Simulation summary

| compound | functional | mean Bader charge on rubidium atoms [e] | mean Bader charge on manganese atoms [e] | mean Bader charge on fluorine atoms [e] |
|---|---|---|---|---|
| cubic Rb2MnF6 | r2SCAN+U | 0.93 | 2.25 | -0.68 |